First-principles data

We ran an optimally tuned hybrid with spin-orbit coupling on K2MgSiTe4 (space group I-42m, tetragonal) and found that its theoretical electronic band gap is 2.41 eV. We ran HSE06 on Ba4SrSn5O15 (space group P4/mmm, tetragonal) and found that its theoretical electronic band gap is 2.69 eV. We ran r²SCAN on Sc2SbSe (space group R-3m, rhombohedral) and found that its theoretical electronic band gap is 0.00 eV. We ran HSE06 on NaAlTe2 (space group I4/mcm, tetragonal) and found that its theoretical electronic band gap is 2.02 eV. We ran r2SCAN+rVV10 on SrBiSb (space group Cmmm, orthorhombic) and found that its theoretical electronic band gap is 0.00 eV. When Ti3B2N2 (space group R-3m, rhombohedral) is calculated with r²SCAN, the theoretical electronic band gap is 0.00 eV. We ran HSE06+D3 on LiAgInAlSe4 (space group I-4, tetragonal) and found that its theoretical electronic band gap is 2.50 eV. When Ruddlesden-Popper Ba2ZrO4 is calculated with DD-r2SCANH with spin-orbit coupling, the theoretical electronic band gap is 5.65 eV. We ran HSE06 on BeB2O4 (space group I-4, tetragonal) and found that its theoretical electronic band gap is 8.76 eV. When Ga5Al3Se12 (space group R3m, rhombohedral) is calculated with r2SCAN+rVV10, the theoretical electronic band gap is 1.30 eV. When HfRhBi (space group Pnma, orthorhombic) is calculated with r2SCAN+rVV10, the theoretical electronic band gap is 0.00 eV. When WMn2P12 (space group C2/c, monoclinic) is calculated with HSE06, the theoretical electronic band gap is 0.54 eV. We ran HSE06 on Sn2GeRuS4 (space group Cc, monoclinic) and found that its theoretical electronic band gap is 1.33 eV. We ran r2SCAN+rVV10 on PdBi3 (space group Im-3, cubic) and found that its theoretical electronic band gap is 0.00 eV. When LaMgZnNbN4 (space group I-4) is calculated with r²SCAN, the theoretical electronic band gap is 2.31 eV. When Mg2Mn(CN2)3 (space group C2/m, monoclinic) is calculated with HSE06, the theoretical electronic band gap is 4.13 eV.